DFT results

Calculations on ordered MgSe0.5S0.5 (space group #123) with r2SCAN meta-GGA yield a mixing energy relative to MgS and MgSe in the Fm-3m structure of 22.15 meV/atom.